Calculated properties

At the PET-OMat-S (machine-learned potential) level, Sc2Hf3Zr3N8 [Fmmm] shows a B0 of 236 GPa. At the PET-MAD-S 1.6 (machine-learned potential) level, As1 La2 Se1 [P4/mmm] shows a B0 of 66 GPa.